As in Pm-3m / DFT-r2SCAN / elastic stiffness C11: 205 GPa / elastic stiffness C12: 27.2 GPa / elastic stiffness C44: 35.0 GPa
CaInMg in P4/nmm / DFT-r2SCAN (remark: elastically unstable) / elastic stiffness C11: 32.1 GPa / elastic stiffness C12: 44.9 GPa / elastic stiffness C13: 31.7 GPa / elastic stiffness C33: 57.6 GPa / elastic stiffness C44: 27.9 GPa / elastic stiffness C66: 37.9 GPa
C2H8Cl3MnN in P2_1/c / r²SCAN+rVV10 / elastic stiffness C46: 1.9 GPa
DyRbTe3Zn in Cmcm / r²SCAN+rVV10 / elastic stiffness C11: 61.2 GPa / elastic stiffness C12: 14.2 GPa / elastic stiffness C13: 9.5 GPa / elastic stiffness C22: 28.3 GPa / elastic stiffness C23: 10.2 GPa / elastic stiffness C33: 70.5 GPa